Calculated properties

crystal; symmetry; case; functional; substitution energy [eV]
Zr6CN3; R3; point defect B_N (site 1 of 3), 1 out of 9; SevenNet-l3i5 (machine-learned potential); 2.26